rhombohedral In2ScAlN4 (R3m, No. 160) by DFT-PBEsol => atomic volume 11 Å^3/atom
SnCdSSe, 2D sheet, biaxially strained in plane by +1.6% by DFT-PBEsol => valence band maximum below the vacuum level 4.6 eV